Simulation summary

With DFT (r2SCAN), we obtain for Al₂B₃GaN₆ (#156) (+3% shear strain between [11-20] and [1-100]) a mean NN distance of 1.649 Å, a shortest Al–neighbor distance in the first coordination shell of 1.798 Å and a largest Al–ligand distance in the first coordination shell of 1.878 Å.
Calculations on V2Se3Te (Pmn21) (on the lattice of Mo2Se3Te) with PBE+D3(BJ) yield a net spin moment of 0.29 μ_B/atom.
With DFT-PBEsol, we obtain for TiVO₄ (titanium vanadium oxide) (#14) (-1.5% biaxial strain in the (001) plane) an atomic volume of 9.8 Å^3/atom.
With DFT (LDA), we obtain for AlTaO4 (Cmc21) a calculated band gap Eg of 3.22 eV.
With PET-MAD-S 1.6 (machine-learned potential), we obtain for ZrSiC2 (Cm) (-2% uniaxial strain along [001]) a strain energy of 5.473 meV per atom and a σ (uniaxial, tension positive) of -7.030 GPa.
Calculations on the Ti-Pt-Co compound Ti₂PtCo (#123) with PET-OMat-S (machine-learned potential) yield a formation energy of -0.59 eV/atom.
With DFT-PBE, we obtain for L12-ordered CuPt₃ a density of electronic states g(E) within roughly 0.2 eV on either side of the Fermi level of 0.857 states/eV per atom, a G_VRH of 75.85 GPa, a Young's modulus E in the Hill approximation of 204.4 GPa, a stiffness matrix element C11 of 294.2 GPa, a stiffness matrix element C12 of 188.6 GPa and a stiffness matrix element C44 of 96.68 GPa.
Calculations on Sr₂AlNbO₆ (strontium aluminum niobium oxide) (#123) (-2% biaxial strain in the (100) plane) with DFT (r2SCAN) yield a c lattice constant of 7.636 Å, a crystal density of 5.551 g/cm³, a mean NN distance of 2.052 Å, a shortest O–neighbor distance in the first coordination shell of 1.888 Å, a largest O–ligand distance in the first coordination shell of 1.989 Å and a strain along the (100) plane normal of 1.204 %.
With rigid-ion Morse (force field), we obtain for BaCaTi2O6 (Fm-3m) a lowest zone-centre optic mode frequency (negative when imaginary) of 45.30 cm^-1.
With RPBE, we obtain for a freestanding sheet of ordered W₀.₅Mo₀.₅S₂ (-1.5% biaxial strain in its plane) a calculated minimum direct band gap of 1.871 eV.
Calculations on the Na-Ga compound NaGa₄ (#139) (+0.5% uniaxial strain along [001]) with AM05 yield a density of electronic states g(E) within roughly 0.2 eV on either side of the Fermi level of 0.201 states/eV per atom, a strain energy of 0.217 meV per atom and a σ (uniaxial, tension positive) of 0.562 GPa.
With rSCAN, we obtain for AsS₃Tl₃ (#160) (-1% biaxial strain in the (11-20) plane) a calculated band gap Eg of 0.92 eV.